Computed values

Ba2 Cl1 Cu1 O2 (space group R-3m, No. 166)
functional: SevenNet-0 (machine-learned potential)
highest zone-centre vibration of the computed cell: 623.2 cm⁻¹

LiFeO<sub>2</sub> (lithium iron(III) oxide) (space group P2/c, No. 13)
functional: GGA-PBEsol
highest zone-centre vibration of the computed cell: 557.8 cm⁻¹
largest spin moment on one atom: 3.462 μB
observed: LiFeO2 (tetragonal, I41/amd): ordered moment 4.5 μB (for Fe, 77 K)

HgTe (mercury telluride) (space group Pnma, No. 62)
functional: rVV10
highest zone-centre vibration of the computed cell: 140.4 cm⁻¹

Cd3 S2 Se2 Zn1 (space group Cm, No. 8)
functional: GGA-PBEsol
highest zone-centre vibration of the computed cell: 283.1 cm⁻¹
energy of mixing from Cd2SSe and Zn2SSe in the Cm structure: 14.02 meV/atom

Au1 Cu1 Ge1 S4 Zn1 (space group I-4, No. 82)
functional: PET-MAD-S 1.6 (machine-learned potential)
highest zone-centre vibration of the computed cell: 344.3 cm⁻¹

Cu1 Hf1 In1 Mg1 (space group Imm2, No. 44)
functional: PET-MAD-S 1.6 (machine-learned potential)
highest zone-centre vibration of the computed cell: 269.6 cm⁻¹

F3 In1 V1 (space group Pm-3m, No. 221), -1% biaxial strain in the (111) plane
functional: PBE0
highest zone-centre vibration of the computed cell: 495.5 cm⁻¹
largest spin moment on one atom: 2.445 μB
energy relative to the unstrained cell: 0.821 meV/atom
mean in-plane stress, positive in tension: -0.888 GPa

Br1 Cl2 F6 K3 (space group C2/m, No. 12)
functional: GGA-PBEsol
highest zone-centre vibration of the computed cell: 467.3 cm⁻¹
energy of mixing from KClF2 and KBrF2 in the C2/m structure: 1.103 meV/atom

Cu2 Mg1 S1 Se1 Si1 Te2 (space group Cm, No. 8)
functional: r²SCAN
highest zone-centre vibration of the computed cell: 430.4 cm⁻¹
energy of mixing from Cu2MgSiSe2Te2 and Cu2MgSiS2Te2 in the Fmm2 structure: -0.835 meV/atom

Al2 As1 In2 P2 Sb1 (space group P1, No. 1)
functional: HSE
highest zone-centre vibration of the computed cell: 425.9 cm⁻¹
energy of mixing from In4P2AsSb and Al4P2AsSb in the I-4 structure: 0.772 meV/atom

As2 Sn2 Sr1 (space group C2/m, No. 12)
functional: GGA-PBEsol
highest zone-centre vibration of the computed cell: 187.9 cm⁻¹

As2 Cs1 K1 Mg2 (space group P4mm, No. 99)
functional: GGA-PBEsol
highest zone-centre vibration of the computed cell: 312.0 cm⁻¹

SrZn2Cl5F (space group Cm)
functional: r²SCAN
highest zone-centre vibration of the computed cell: 382.9 cm⁻¹

Al1 Cu2 S2 Se2 Tl1 (space group P1, No. 1)
functional: DFT-LDA
highest zone-centre vibration of the computed cell: 412.2 cm⁻¹

Mg<sub>3</sub>N<sub>2</sub> (magnesium nitride) (space group R-3c, No. 167)
functional: r²SCAN
highest zone-centre vibration of the computed cell: 565.2 cm⁻¹

Ca2BeN2 (space group I4/mmm)
functional: PET-OMAD-S (machine-learned potential)
highest zone-centre vibration of the computed cell: 1215 cm⁻¹

Au1 Pd4 (space group Fmmm, No. 69)
functional: EAM (force field)
highest zone-centre vibration of the computed cell: 201.1 cm⁻¹

SnPtS2SeTe (space group Cm)
functional: r²SCAN+D3(BJ)
highest zone-centre vibration of the computed cell: 302.0 cm⁻¹
energy of mixing from Pt2S2SeTe and Sn2S2SeTe in the Cm structure: -37.88 meV/atom

Ga2S5 (space group C2/m)
functional: r²SCAN+D3(BJ)
highest zone-centre vibration of the computed cell: 421.1 cm⁻¹

Au2 P2 S3 Se1 (space group Cm, No. 8)
functional: r²SCAN+D3(BJ)
highest zone-centre vibration of the computed cell: 578.9 cm⁻¹

Be1 Hg3 S2 Te2 (space group Cmm2, No. 35)
functional: GGA-PBEsol
highest zone-centre vibration of the computed cell: 535.6 cm⁻¹

Ag1 F6 K1 Rb1 Rh1 (space group F-43m, No. 216)
functional: r²SCAN+D3(BJ)
highest zone-centre vibration of the computed cell: 522.9 cm⁻¹

C1 N6 Si2 Y2 (space group Immm, No. 71)
functional: GGA-PBEsol
highest zone-centre vibration of the computed cell: 2072 cm⁻¹

RbPbI3 (space group Pnma)
functional: r²SCAN
highest zone-centre vibration of the computed cell: 118.7 cm⁻¹

InHOS (space group P21/m)
functional: GGA-PBEsol
highest zone-centre vibration of the computed cell: 3180 cm⁻¹

BaLaNaS3 (space group Cmcm)
functional: HSE
highest zone-centre vibration of the computed cell: 303.3 cm⁻¹

Lu1 O4 Sb1 (space group C2/c, No. 15)
functional: r²SCAN
highest zone-centre vibration of the computed cell: 747.7 cm⁻¹

Al3 Ga1 Ge4 Pt4 (space group P-43m, No. 215)
functional: GGA-PBEsol
highest zone-centre vibration of the computed cell: 272.1 cm⁻¹
energy of mixing from PtGaGe and PtAlGe in the F-43m structure: -0.777 meV/atom

C1 Sc1 Y1 (space group P2/m, No. 10)
functional: PET-MAD-S 1.6 (machine-learned potential)
highest zone-centre vibration of the computed cell: 521.1 cm⁻¹
energy of mixing from Y2C and Sc2C in the R-3m structure: 14.97 meV/atom

Bi2 La2 Ni1 Pt1 (space group P-4m2, No. 115)
functional: r²SCAN
highest zone-centre vibration of the computed cell: 156.2 cm⁻¹
energy of mixing from LaNiBi and LaPtBi in the F-43m structure: 10.55 meV/atom

In4AsPSb2 (space group Cm)
functional: r²SCAN
highest zone-centre vibration of the computed cell: 301.2 cm⁻¹
energy of mixing from In2AsSb and In2PSb in the Cm structure: 1.626 meV/atom

RaSrPd2O6 (space group P3m1)
functional: r²SCAN+D3(BJ)
highest zone-centre vibration of the computed cell: 620.2 cm⁻¹